{"compound": "triclinic Ca4TiN4", "space_group": "P-1", "method": "DFT (r2SCAN)", "Ti 3d orbital occupancy per atom": 2.4, "occupied Ti 3d band center relative to the valence band maximum [eV]": -1.73, "N 2p orbital occupancy per atom": 4.6, "occupied N 2p band center relative to the valence band maximum [eV]": -1.31}